## 3C-GeC, N substituting for C, site fraction 1/16
DFT-PBE results
remark: doubtful
net spin moment of the cell: 0.267 μB
largest spin moment on one atom: 0.003 μB

## monoclinic In5PAs4 in Cm, neutral In vacancy defect (site 1 of 5), 30-atom simulation cell
DFT-PBEsol results
remark: doubtful: the moment doesn't fit the electron count, so bands are partly filled on this k-mesh
net spin moment of the cell: 0.770 μB
largest spin moment on one atom: 0.067 μB

## willemite-II Si3N4 in I-43d, Al substituting for Si, site fraction 1/12
DFT-r2SCAN results
net spin moment of the cell: 1 μB
largest spin moment on one atom: 0.069 μB

## rhombohedral NaCrSe2 in R-3m, Ca substituting for Na, site fraction 1/7
DFT-PBE results
net spin moment of the cell: 22 μB
largest spin moment on one atom: 3.166 μB

## monoclinic GaAl7N8 in Pm, neutral N vacancy defect (site 3 of 8), 32-atom simulation cell
DFT-PBEsol results
remark: doubtful
net spin moment of the cell: 0.416 μB
largest spin moment on one atom: 0.019 μB

## hexagonal Na6SbBi in P-6m2, neutral Na vacancy defect (next to 1 Bi, 7 Na and 3 Sb), 24-atom simulation cell
DFT-PBEsol results
remark: doubtful
net spin moment of the cell: 0.252 μB
largest spin moment on one atom: 0.018 μB

## GaTe, neutral Ga on the Te site in a sheet, 36-atom simulation cell
DFT-PBE results
remark: doubtful
net spin moment of the cell: 1 μB

## Mg3Al2O6 in R3m, N substituting for O (site 1 of 6), 16.7% N
DFT-PBE results
net spin moment of the cell: 1 μB
largest spin moment on one atom: 0.719 μB

## wolframite-type InNbO4, Ti substituting for Nb, site fraction 1/4
AM05+U results
net spin moment of the cell: 1 μB
largest spin moment on one atom: 0.131 μB

## tetragonal Ba2HfZrO6 in P4/mmm, As substituting for O (next to 2 Hf), site fraction 1/18
RPBE results
remark: doubtful
net spin moment of the cell: 0.500 μB
largest spin moment on one atom: 0.314 μB

## tetragonal HgCr2S4 in I41/amd, Cu substituting for Hg, site fraction 1/4
DFT-PBEsol results
net spin moment of the cell: 22.96 μB
largest spin moment on one atom: 2.596 μB

## rhombohedral Zn2SnGeO6 in R3, neutral Sn vacancy defect, 40-atom simulation cell
DFT-PBE results
net spin moment of the cell: 4 μB
largest spin moment on one atom: 0.347 μB

## monoclinic BaTiO3 in Pm, neutral O vacancy defect (next to 2 Ti), 30-atom simulation cell
DFT-PBE results
remark: doubtful: the moment doesn't fit the electron count, so bands are partly filled on this k-mesh
net spin moment of the cell: 1.316 μB
largest spin moment on one atom: 0.282 μB

## rhombohedral Zn5S3Se2 in R3m, Ga substituting for Zn (site 4 of 5), x_Ga = 6.67%
DFT-r2SCAN results
net spin moment of the cell: 0.938 μB
largest spin moment on one atom: 0.259 μB

## trigonal Zn3SSeTe in P3m1, Sb substituting for Se (site 1 of 2), site fraction 1/6
DFT-r2SCAN results
remark: doubtful
net spin moment of the cell: 0.109 μB
largest spin moment on one atom: 0.020 μB

## wurtzite MgTe, P substituting for Te, doped with 12.5% phosphorus and biaxially strained by -0.75% in the (0001) plane
WC results
remark: doubtful: the moment doesn't fit the electron count, so bands are partly filled on this k-mesh
net spin moment of the cell: 0.570 μB
largest spin moment on one atom: 0.196 μB